DFT results

r2SCAN+D3(BJ) run on HfSSe, freestanding sheet, bilayer, parallel stacking, Se over S finished: adhesion energy between the two layers = 0.211 J m⁻²
SCAN+rVV10 run on orthorhombic Ga4InAlAu2La2 (Pmm2, #25), (1+1) SL (remark: doubtful: it includes the strain energy of another functional's geometry) finished: ΔEf = -0.8 eV atom⁻¹